Calculated properties

polar o-HfO₂ with 18.8% of the cations replaced by Eu and 4.69% of the O sites left vacant as compensation, fully relaxed, one Hf₂₆Eu₆O₆₁ special quasirandom structure (SQS), single-domain, x_1 along the long axis and x_3 along P, with P referenced to fluorite by HSE (remark: not checked against measurements; the polar phase is strongly distorted; a more distorted form of the stress-free polar phase is lower) → elastic constant C44 67 GPa, elastic constant C55 60 GPa, elastic constant C66 68 GPa
Mg- and Mo-codoped o-HfO₂ (Pca2₁), Mg at 6.25% and Mo at 6.25% of the cation sublattice, fully relaxed, one Hf₂₈Mg₂Mo₂O₆₄ special quasirandom structure (SQS), single-domain, x_1 along the long axis and x_3 along P, with P referenced to fluorite by r²SCAN (remark: not checked against measurements) → elastic constant C44 87 GPa, elastic constant C55 76 GPa, elastic constant C66 116 GPa